Formula; Symmetry; System; Functional; Work function [eV]
Si1 Tc1(201) surface; P213; -; r²SCAN; 4.55
LaCuGe2; Cmcm; (131) surface; r²SCAN; 3.79
SrPd3Zn2; P6/mmm; (10-10) surface; r²SCAN; 2.73
NiAs-type MnSb; P63/mmc; (21-30) surface; r²SCAN; 4.47
YSe5; Cmcm; (010) surface; r2SCAN+D4; 6.04
MgRh2P; Pnma; (011) surface; r²SCAN; 4.17
Mo1 N2(0001) surface; P-6m2; -; r²SCAN; 6.73
C3 Hf2 Mo2(001) surface; C2/m; -; r²SCAN; 3.98
Al1 Fe5 Mn2(100) surface; I4/mmm; -; r²SCAN; 4.10
ordered Sc3.5In1.5N(010) surface; Cmmm; -; r²SCAN; 3.61
Pd2 Pr3 Rh7(0001) surface; R-3m; -; r²SCAN; 2.59
In11 S16(001) surface; P-4m2; -; r²SCAN; 4.41